Formula; Space group; System; Method; Remark; Result
protolytic elimination of CH₄ from BCl(CH₃)₂ + HCl to form BCl₂CH₃ in the gas phase; -; -; ωB97M-V//ωB97X-D3(BJ); this method missed its lab check on activation energies; activation enthalpy at 298 K (from separated reactants, singlet path) 105.5 kJ/mol
B₂H₆ on an otherwise clean Pd(111) surface; -; not dissociated, surface concentration 0.95E14 cm-2; r2SCAN+rVV10; at best metastable, as a reacted form is lower in r2SCAN+rVV10; "deformation energy of the surface 0.07 eV; deformation energy of the adsorbate 0.42 eV; interaction energy of the deformed adsorbate and surface -1.40 eV; nonlocal dispersion term of the adsorption energy -0.34 eV"
Al(C₂H₅)₂F* on Al-terminated D0₂₃ (tI16) ZrAl₃(110); -; -; r2SCAN+rVV10//rev-vdW-DF2; "the same calculation in rev-vdW-DF2 missed its lab check; some starts fell apart, so it may be short-lived"; "adsorption energy (negative if bound) -1.95 eV; formation energy (against Al(s), CH4(g), HF(g) and H2(g)) -0.13 eV"
gas-phase addition MoO2Cl2 + SiH3N(CH3)2 → MoO(N(CH3)2)(SiH3O)Cl2; -; -; ωB97X-D3(BJ); -; "Si-N distance (broken bond, in the product) 4.52 Å; Si-N Mayer bond order (broken bond, in the product) 0.00; Mo-N distance (new bond in the product) 1.88 Å; Mo-N Mayer bond order (new bond in the product) 1.23; Si-O distance (new bond in the product) 1.65 Å; Si-O Mayer bond order (new bond in the product) 1.01"
4H-SiC; P63mc; B on Si's site next to S on C's site, 4H polytype, charge 0, spin 1/2, on the hexagonal site of C and the hexagonal site of Si, about Cs symmetry, nucleus: C with 4 Si at 1.84 to 1.89 Å, 1.84 Å from the atom with the most spin; r2SCAN on HSE06 geometries; "the cell is far too small for this state; sensitive to the k-mesh"; net spin on the atom (in its Voronoi cell) 0.017 electrons
H-terminated Ge(111) (one H per surface Ge atom); -; etch step (*Ge)SiH2(OH) + H2O(g) → *GeH + SiH2(OH)2(g) (H2O breaking the last Si-Ge back bond), simulation box with 1.25 nm² in-plane area; transition-state theory on HSE06-D3(BJ)//r2SCAN+rVV10 with a CCSD(T) cluster correction; r2SCAN+rVV10 missed its lab check on barriers; "log10 of the rate of crossing the barrier in s⁻¹ (from the gas at 1 Torr, per free site, 25 °C) -15.5; log10 of the rate of crossing the barrier in s⁻¹ (from the gas at 1 Torr, per free site, 250 °C) -7.9; log10 of the rate of crossing the barrier in s⁻¹ (from the gas at 1 Torr, per free site, 600 °C) -3.8; log10 of the rate constant of crossing the barrier in s⁻¹ (from the adsorbed state, 25 °C) -10.9; log10 of the rate constant of crossing the barrier in s⁻¹ (from the adsorbed state, 250 °C) -1.4; log10 of the rate constant of crossing the barrier in s⁻¹ (from the adsorbed state, 600 °C) 3.6"
amorphous InGaO_x (In/Ga = 1/1); -; "In atom (bonded to 5 O; 2.95 Å from the defect) at interstitial H (charge +1; as a hydroxyl; nearest metals Ga at 2.4 Å, In at 2.6 Å, In at 2.6 Å, In at 2.7 Å and In at 2.9 Å)"; r2SCAN meta-GGA; "such values missed their lab check, which had only other elements; a learned potential made the glass"; "quadrupole coupling C_Q of ¹¹⁵In 287 MHz; field-gradient asymmetry η 0.69"
perovskite phase of PbTiO₃; -; film orientation: (110), biaxial strain: +2%, SG: P1, axes: pseudocubic, a ≤ b; DFT-LDA; "not checked against measurements; one mode may be slightly unstable"; "lattice constant a 3.874 Å; lattice constant b 3.980 Å; lattice constant c 4.001 Å; volume per formula unit 61.65 Å³; mean bond angle at the anions that join octahedra 166.8 degrees; largest deviation of a cell angle from 90° 2.2 degrees"
wurtzite GaN; P6₃mc; (Be_Ga + P_N) complex, charge 0, Cs symmetry, local vibrational mode: the 2nd highest of 6, mostly of atoms other than the defect's Be, in a phonon gap; PBEsol at r2SCAN's lattice; its lab check passed, but had no case like this; harmonic wavenumber 436 cm-1
Au diffusion along the Rh(111)/Ti-terminated TiN(111) coincidence interface; -; near-coincidence 16:13 cell, rotated through 13.9°, TiN layer under -0.4% and -0.4% in-plane strain; RPBE; "the same calculation in r2SCAN missed its lab check; an idealized interface"; energy of the substitutional Au above the most stable state of Au there 0.00 eV
AlAs (F-43m) with Be on 3.12% of the Al sites (6.8×10²⁰ cm⁻³); -; periodic array of neutral dopants, at the undoped r2SCAN lattice, no spin-orbit coupling; TASK on r2SCAN geometries; not checked against measurements; "shift of the valence band edge on doping (aligned at the host's cores) 0.096 eV; spectral weight kept by the valence band edge 98 %; share of the valence band edge on Be 0.8 %; shift of the conduction band edge on doping (aligned at the host's cores) 0.074 eV; spectral weight kept by the conduction band edge 100 %; share of the conduction band edge on Be 0.8 %"
Ti₂N; P4₂/mnm; B at a vacancy trap on the N sublattice; r2SCAN meta-GGA; not checked against measurements; "log10 of the vacancies per host atom needed to trap half of the B (100 °C) -26.0; log10 of the vacancies per host atom needed to trap half of the B (400 °C) -14.1; log10 of the vacancies per host atom needed to trap half of the B (800 °C) -8.6"
amorphous InGaO_x (In/Ga = 1/5); -; "In atom (bonded to 6 O; 2.77 Å from the defect) at an O vacancy holding two H (charge +2; as one H on metal and a hydroxyl; the missing O was bonded to 1 In and 2 Ga; nearest metals Ga at 1.8 Å, Ga at 1.9 Å, In at 2.3 Å, Ga at 3.1 Å and Ga at 3.3 Å)"; HSE06 on r2SCAN geometries; "such values missed their lab check, which had only other elements; a learned potential made the glass"; quadrupole coupling C_Q of ¹¹⁵In 231 MHz
amorphous GaZnO_x (Ga/Zn = 5/1); -; "O atom (neighbours Ga at 1.88 Å (which has 4 O), Ga at 1.90 Å (3 O), Zn at 2.03 Å (4 O), Ga at 2.21 Å (5 O); 2.71 Å from the defect) at interstitial H (charge -1; as H on metal; nearest metals Ga at 1.5 Å, Ga at 2.7 Å, Ga at 2.8 Å, Ga at 3.2 Å and Zn at 3.4 Å)"; r2SCAN ΔSCF; "not checked against measurements; a learned potential made the glass; usually not the lowest form at this charge; without the cell's charged background, about 0.2 eV higher per unit of positive charge"; core-level O 1s binding-energy shift (relative to its element's mean in the defect-free film) 0.55 eV
dissociation of Al(CH₃)₂Cl* into Al(CH₃)₂* and Cl* on the Al-terminated Al₃Ti(110) surface precovered with 17.1 Al atoms/nm²; -; slab area 1.4 × 10⁻¹⁴ cm² per cell; RPBE//rev-vdW-DF2; -; "activation barrier from the adsorbed reactant 0.30 eV; energy of the transition state relative to the gas-phase reactant 0.10 eV"
AlSb:Cd (F-43m, N_Cd = 2.7×10²⁰ cm⁻³, 1.56% of Al sites); -; periodic impurity array (q = 0), undoped r2SCAN+rVV10 latt. params., w/o SOC; LAK on r2SCAN geometries; not checked against measurements; "Fermi level below the valence band edge 0.107 eV; Fermi level below the conduction band edge 1.687 eV"
an S vacancy with added NH near the interface of amorphous Al2O3 on monolayer MoS2; -; 1.5 Å into the monolayer MoS2 from interface 1; HISS; "one site in one model; shallow levels aren't counted; the passivant doesn't stay bonded at the defect"; "stable charge with the Fermi level at the VBM of monolayer MoS2 2 e; stable charge with the Fermi level at the CBM of monolayer MoS2 0.00 e"
S at the Σ9 (114)[1-10] symmetric tilt grain boundary in bcc W; -; 1.17 solute atoms per nm²; DFT (PBEsol); the same calculation in r2SCAN missed its lab check; segregation energy from its most stable site in bulk W (negative if bound) (most stable site) -3.29 eV
InAlP₂:Se (space group P-4m2) with Se substituting 1.56% of P, [Se_P] = 3.4×10²⁰ cm⁻³; -; ordered alloy, neutral dopants in a periodic supercell, undoped r2SCAN lattice parameters, without SOC; LAK on r2SCAN geometries; the same calculation in HSE06 missed its lab check; "optical effective mass along c (undoped host with as many electrons in rigid bands) 0.331 m_e; optical effective mass perpendicular to c (undoped host with as many electrons in rigid bands) 0.555 m_e"
C; Fd3̄m; (O_C + Sn_C) complex, charge +1, spin 1/2, about Cs symmetry, nucleus: Sn with 1 O at 1.88 Å and 5 C at 1.88 to 2.58 Å, part of the defect, 2.61 Å from the atom with the most spin; r2SCAN on HSE06 geometries; -; net spin on the atom (in its Voronoi cell) 0.012 electrons
LaCl3(10-10); -; reaction La* + 3 Cl* + 3 HCOOH(g) → La vacancy + La(HCOO)3(g) + 3 HCl(g) at a top La atom (originally bonded to 8 Cl), 1.96 nm² cell; r2SCAN+rVV10; this method missed its lab check on which materials etch; overall reaction energy per atom removed 4.57 eV
c-Si; -; (Ge_Si + S_Si) complex, N↑ − N↓ equivalent to 0 μB at q = +2 and 1 μB at q = +1; DD-r2SCAN; such values missed their lab check; "relaxation energy (charge +2, from the geometry of charge +1) 0.17 eV; Huang Rhys factor (charge +2, from the geometry of charge +1) 8.3; effective phonon energy (charge +2, along the +2/+1 configuration coordinate) 20 meV; relaxation energy (charge +1, from the geometry of charge +2) 0.09 eV; Huang Rhys factor (charge +1, from the geometry of charge +2) 5.0; effective phonon energy (charge +1, along the +2/+1 configuration coordinate) 17 meV"
CH₂CH₂OH on Rh(111) with 9.9 preadsorbed F atoms per nm²; -; slab area 1.01 × 10⁻¹⁴ cm² per cell; rev-vdW-DF2; this method missed its lab check on clean surfaces; "formation energy (against CH4(g), H2O(g) and H2(g)) 0.85 eV; change in adsorption energy from the clean surface (positive if weaker) -0.55 eV"
fluorinated w-ZnO(101̄0) (11.9 F/nm²); -; ligand transfer F* + Sn(CH3)4 → CH3* + SnF(CH3)3, which hands CH3 to a top Zn atom (originally bonded to 4 F and 1 O), periodic surface cell, 1.34 nm² in area; r2SCAN+rVV10; "this method missed its lab check on barriers; the surface is metastable, as it has a lower form"; "activation barrier (from the adsorbed state) 0.73 eV; transition-state energy (relative to the separated reactants) 0.19 eV; reverse barrier (from the adsorbed products) 0.75 eV"
bare TiC(100); -; ordered monolayer of the thiol C10H5F17S (R-SH → RS* + ½ H2, R = 1H,1H,2H,2H-perfluorodecyl), 3.06 molecules per nm², 2 per cell; rev-vdW-DF2; "this kind of calculation missed its lab check; such changes were mostly too negative"; change in work function on coating -0.15 eV
YF₃(010); -; ligand transfer F* + HCl → Cl* + HF, which hands Cl to a top Y atom (originally bonded to 8 F), periodic surface cell, 1.66 nm² in area; ωB97M-V//r2SCAN+rVV10; "r2SCAN+rVV10 missed its lab check on barriers; a lower path may exist; a more strongly bound state lies off this path"; overall barrier (largest rise from any state to a later one, desorption included) 0.61 eV
amorphous In2O3; -; "O atom (bonded to 4 In; 3.35 Å from the defect) at an O vacancy with one H 3.8 Å away (charge -1; as H on metal; the missing O was bonded to 3 In; the metals nearest to the vacant site are In at 1.8 Å, In at 1.9 Å, In at 2.2 Å, In at 3.5 Å and In at 3.5 Å)"; r2SCAN meta-GGA; "not checked against measurements; a learned potential made the glass; it may ionize in a larger cell; metals trap two of the electrons, and in HSE06 such forms are almost never as stable as charge +1; without the cell's charged background, about 0.2 eV higher per unit of positive charge; with the core hole its sign may differ"; "initial-state O 1s binding-energy shift (relative to its element's mean in the defect-free film) 0.32 eV; initial-state O 1s binding-energy shift (relative to the same atom without the defect) 0.18 eV"
monolayer ZrSe2 on a polar monolayer of CuBiP2Se6; -; √3×√3 on 1×1 cells, rotated by 30°, the polar layer strained to fit, the polar layer's dipole away from ZrSe2, which lies on its side without the Cu; HSE06 on r2SCAN+rVV10 geometries; not checked against measurements; "valence band maximum relative to the vacuum above (at Γ in the supercell's folded zone) -6.210 eV; share of the valence band maximum on layer 1 from the bottom 0.00 %; share of the valence band maximum on layer 2 from the bottom 100 %; conduction band minimum relative to the vacuum above (at M in the supercell's folded zone) -5.002 eV; share of the conduction band minimum on layer 1 from the bottom 2 %; share of the conduction band minimum on layer 2 from the bottom 98 %"
oxygen vacancy in amorphous In–Zn–O (In:Zn = 2:1); -; N = 168 atoms, sample 7, E_F − E_CBM = 0, with respect to ½O₂; HSE06 (relaxed in HSE06); "a learned potential made the glass; not checked against measurements"; formation energy at the most stable site (charge +2) 1.34 eV
P interstitial in a-Ta₅₀Si₂₀N₃₀; -; initially placed in the largest voids and relaxed, averaged over sites; r2SCAN meta-GGA; a learned potential made the glass; "Bader charge of P (at rest) -1.30 e; Bader volume of P (at rest) 18.2 Å³; magnetic moment of P (at rest) 0 μB; distance from P to its nearest atom (at rest) 2.38 Å"
amorphous InZnO_x (In/Zn = 5/1); -; "In atom (bonded to 5 O; 3.45 Å from the defect) at interstitial H (charge -1; as H on metal; nearest metals Zn at 1.7 Å, In at 2.2 Å, In at 2.4 Å, Zn at 3.1 Å and In at 3.1 Å)"; HSE06 on r2SCAN geometries; "such values missed their lab check, which had only other elements; a learned potential made the glass; usually not the lowest form at this charge; includes a lasting rearrangement of the glass"; quadrupole coupling C_Q of ¹¹⁵In 198 MHz
bare (110)-oriented Mo; -; "band of the antisymmetric N-C stretch of CH3 bonded to N (mixed with the rock of CH3 bonded to N; one mode per cell) at the reacting site after the step SiMe3(NMe2) → SiMe3* + NMe2*, computational cell 1.1 nm² in area"; DFT (PBEsol); "such values missed their lab check in r2SCAN+rVV10; the product may have lower forms"; harmonic wavenumber 1104 cm-1